According to r2SCAN + Boltzmann transport with a constant mean free path, ThCr2Si2-type LaIr2Si2 (at the r2SCAN equilibrium geometry) (remark: this method missed its lab check; so anisotropic that a polycrystal's value can lie far from the mean) has an apparent carrier density 1/(e·abs(⟨RH⟩)) at 295 K of 2.12 ×10²² cm⁻³ and a Hall mobility μH at 295 K per nanometer of mean free path of 1.57 cm²/(V s). At the r2SCAN + Boltzmann transport with a constant mean free path level, B20 CoSi (space group P213) (r2SCAN structure) (remark: this method missed its lab check; may not be converged; the bands' parts of the mean Hall coefficient nearly cancel, so unequal scattering could change even its sign) shows an apparent carrier density 1/(e·abs(⟨RH⟩)) at 295 K of 0.361 ×10²² cm⁻³ and a Hall mobility μH at 295 K per nanometer of mean free path of 1.52 cm²/(V s). At the LAK + Boltzmann transport with a constant mean free path level, intermetallic LuAg2 (space group No. 139) (at the r2SCAN equilibrium geometry) (remark: the same calculation in r2SCAN missed its lab check) shows an apparent carrier density 1/(e·abs(⟨RH⟩)) at 295 K of 11.9 ×10²² cm⁻³ and a Hall mobility μH at 295 K per nanometer of mean free path of 0.326 cm²/(V s). At the r2SCAN + Boltzmann transport with a constant mean free path level, tetragonal LaC2 (space group No. 139) (at the r2SCAN equilibrium geometry) (remark: this method missed its lab check) shows an apparent carrier density 1/(e·abs(⟨RH⟩)) at 295 K of 2.28 ×10²² cm⁻³ and a Hall mobility μH at 295 K per nanometer of mean free path of 2.17 cm²/(V s). At the r2SCAN + Boltzmann transport with a constant mean free path level, LaPdSn (space group Pnma) (r2SCAN structure, axes b < a < c) (remark: this method missed its lab check) shows an apparent carrier density 1/(e·abs(⟨RH⟩)) at 295 K of 3.79 ×10²² cm⁻³ and a Hall mobility μH at 295 K per nanometer of mean free path of 0.804 cm²/(V s). At the r2SCAN + Boltzmann transport with a constant mean free path level, the copper phosphide Cu3P (space group No. 185) (at the r2SCAN equilibrium geometry) (remark: this method missed its lab check) shows an apparent carrier density 1/(e·abs(⟨RH⟩)) at 295 K of 0.104 ×10²² cm⁻³ and a Hall mobility μH at 295 K per nanometer of mean free path of 8.92 cm²/(V s). At the r2SCAN + Boltzmann transport with a constant mean free path level, stage-1 LiC6 (at the r2SCAN equilibrium geometry) (remark: this method missed its lab check; so anisotropic that a polycrystal's value can lie far from the mean) shows an apparent carrier density 1/(e·abs(⟨RH⟩)) at 295 K of 2.42 ×10²² cm⁻³ and a Hall mobility μH at 295 K per nanometer of mean free path of 2.04 cm²/(V s). At the r2SCAN + Boltzmann transport with a constant mean free path level, LuOs2 (space group P63/mmc) (r2SCAN structure) (remark: this method missed its lab check; so anisotropic that a polycrystal's value can lie far from the mean) shows an apparent carrier density 1/(e·abs(⟨RH⟩)) at 295 K of 4.46 ×10²² cm⁻³ and a Hall mobility μH at 295 K per nanometer of mean free path of 1.32 cm²/(V s).